Computed values

1. germanium (Ge), substitutional I atom: HSE06 distance from the I atom to its nearest neighbour, Ge (charge +2) 2.78 Å, displacement of the I atom from the lattice site (charge +2) 0.07 Å, distance from the I atom to its nearest neighbour, Ge (charge +1) 2.79 Å, displacement of the I atom from the lattice site (charge +1) 0.08 Å, distance from the I atom to its nearest neighbour, Ge (charge 0) 2.72 Å, displacement of the I atom from the lattice site (charge 0) 0.93 Å
2. GeAsSe in Pnna, I on Se's site: r²SCAN+rVV10 distance from the I atom to its nearest neighbour, Ge (charge +1) 2.63 Å, displacement of the I atom from the lattice site (charge +1) 0.14 Å, distance from the I atom to its nearest neighbour, Ge (charge -1) 2.55 Å, displacement of the I atom from the lattice site (charge -1) 0.21 Å
3. alpha-GeTe in R3m, I on Te's site: HSE06 distance from the I atom to its nearest neighbour, Ge (charge +1) 3.03 Å, displacement of the I atom from the lattice site (charge +1) 0.09 Å